| compound | case | functional | remark | C_Q(¹¹⁵In) [MHz] | asymmetry parameter η of the electric field gradient tensor |
|---|---|---|---|---|---|
| low-density a-InGaZnO4 model with ρ = 5.53 g·cm⁻³ | In atom (with a share of the trapped electrons; neighbours O at 2.20, 2.24, 2.26 and 2.34 Å; nearest metal Zn at 2.70 Å; 3.88 Å from the defect) at interstitial H (charge -1; as a hydroxyl; nearest metals In at 2.5 Å, In at 2.7 Å, Ga at 2.9 Å, In at 3.0 Å and Ga at 3.0 Å) | r2SCAN | such values missed their lab check, which had only other elements; a learned potential made the glass; it may ionize in a larger cell; metals trap two of the electrons, and in HSE06 such forms are almost never as stable as charge +1 | -184 | 0.49 |